r2SCAN on HSE06 geometries gives the O–vacancy complex (O_C–Vac_C) in diamond (carbon) (Q = -1, S = 3/2, point group ~Cs) (remark: such values missed their lab check; the ground state is unsure; not corrected for spin contamination) a D_SS of -1365 MHz and a magnitude of the spin-spin contribution to the fine-structure parameter E of 230 MHz.
DFT-HSE06 predicts that the vacancy–Li complex (Vac_Si–Liᵢ) in silicon (net charge +1, S = 1 spin state, roughly Cs-symmetric) (remark: such values missed their lab check; not corrected for spin contamination; values under 150 MHz may be the supercell's) has a D_SS of 1670 MHz and a magnitude of the spin-spin contribution to the fine-structure parameter E of 34 MHz.
PBEsol on HSE06 geometries predicts that a native N interstitial (Nᵢ) in aluminum nitride (net charge +1, S = 1 spin state, roughly Cs-symmetric) (remark: such values missed their lab check; not corrected for spin contamination; values under 150 MHz may be the supercell's) has a D_SS of 16235 MHz and a magnitude of the spin-spin contribution to the fine-structure parameter E of 8 MHz.
DFT-HSE06 gives a native C interstitial (Cᵢ) in 3C-silicon carbide (3C phase, 0 charge state, spin-1 state, near-D_2d geometry) (remark: such values missed their lab check; not corrected for spin contamination) a D_SS of 2308 MHz and a magnitude of the spin-spin contribution to the fine-structure parameter E of 0.00 MHz.